Computed values

Crystal & Space group & Functional & Result \\
\hline
In2TiAlSb2P2 & P1, No. 1 & DFT-r2SCAN & calculated density 4.561 g/cm3; mean NN distance 2.515 Å; length of lattice vector a 5.975 Å; lattice parameter b 6.104 Å; c-axis lattice parameter 7.400 Å; average distance from the Ti site to its 4 nearest neighbors 2.593 Å \\
Ni3PdZn4As4 & P-43m, No. 215 & DFT-r2SCAN & calculated density 7.562 g/cm3; mean NN distance 2.448 Å; length of lattice vector a 5.701 Å; mean bond length at the Ni site for 8-fold coordination 2.440 Å; mean bond length at the Pd site for 8-fold coordination 2.558 Å \\